DFT results

When the reaction CFO* → CO* + F* on Rh(111) is calculated with rev-vdW-DF2 (remark: the saddle is mainly another motion than the bond's breaking), the C-F distance in the transition state (breaking bond) is 1.44 Å, the magnitude of the transition state's imaginary frequency (rigid slab) is 30 cm-1, the net Bader charge on the adsorbate in the transition state is -0.37 e and the zero-point correction to the forward barrier is -0.03 eV.